DFT results

Q: What does r2SCAN+D4 give for monoclinic silicon dioxide (Cc, No. 9) (under biaxial strain of +1.6% in the (010) plane)?
A: The energy relative to the unstrained cell is 1.951 meV/atom and the mean in-plane stress, positive in tension is 1.325 GPa.

Q: What does r²SCAN give for monoclinic Au4 Ca1 Sr1 Y2 Zn4 (C2/m, No. 12) (under biaxial strain of +2.4% in the (001) plane)?
A: The energy relative to the unstrained cell is 7.854 meV/atom and the mean in-plane stress, positive in tension is 2.297 GPa.